{"formula": "α-aluminum oxide", "sg": "R-3c", "xc": "MACE-MPA-0 (machine-learned potential)", "E_form [eV/atom]": -3.17, "experimental value": "formation enthalpy = -1675.7 kJ/mol (α)"}
{"formula": "Ti2ZrVGe2Si6", "sg": "C222", "xc": "PET-OMat-S (machine-learned potential)", "E_form [eV/atom]": -0.46}
{"formula": "CuAgCr2Ti2S8", "sg": "Imm2", "xc": "MACE-MPA-0 (machine-learned potential)", "E_form [eV/atom]": -0.86}
{"formula": "Na2BaMgPNO8", "sg": "P3", "xc": "PBE", "E_form [eV/atom]": -1.91}
{"formula": "GeSiN2O", "sg": "P2_1", "xc": "MACE-MPA-0 (machine-learned potential)", "E_form [eV/atom]": -1.19}
{"formula": "Cd2ZnTe3", "sg": "Pm", "xc": "LDA", "remark": "doubtful: it includes the strain energy of another functional's geometry", "E_form [eV/atom]": -0.34}
{"formula": "BiSbSeTe2", "sg": "C2/m", "case": "sheet, 1 layer", "xc": "PBEsol", "remark": "doubtful: it includes the strain energy of another functional's geometry", "E_form [eV/atom]": -0.21}
{"formula": "HfTiZr2O8", "sg": "C222", "xc": "LDA", "remark": "doubtful: it includes the strain energy of another functional's geometry", "E_form [eV/atom]": -3.71}
{"formula": "rhenium ditelluride", "sg": "Pa-3", "xc": "PBE", "E_form [eV/atom]": 0.24}
{"formula": "η-AuSn4", "sg": "Ccce", "xc": "optB88-vdW", "remark": "doubtful: it includes the strain energy of another functional's geometry", "E_form [eV/atom]": 0.04, "experimental value": "AuSn4 (η, Aea2): formation enthalpy = -0.0802 eV/atom (273 K)"}
{"formula": "In4AlGaP3As3", "sg": "Cm", "xc": "TPSS", "E_form [eV/atom]": -0.26}
{"formula": "Pt3Si2", "sg": "Cmcm", "xc": "r²SCAN", "remark": "doubtful: it includes the strain energy of another functional's geometry", "E_form [eV/atom]": -0.66}
{"formula": "MgSn5O6", "sg": "Pm", "xc": "revTPSS", "remark": "doubtful: it includes the strain energy of another functional's geometry", "E_form [eV/atom]": -1.55}
{"formula": "Pb6SnS7", "sg": "R-3m", "xc": "PET-MAD-S 1.6 (machine-learned potential)", "E_form [eV/atom]": -0.67}
{"formula": "AlGaO3", "sg": "R32", "xc": "MACE-MPA-0 (machine-learned potential)", "E_form [eV/atom]": -2.57}
{"formula": "Ti3CN2", "sg": "I4/mmm", "xc": "RPBE", "remark": "doubtful: it includes the strain energy of another functional's geometry", "E_form [eV/atom]": -1.34}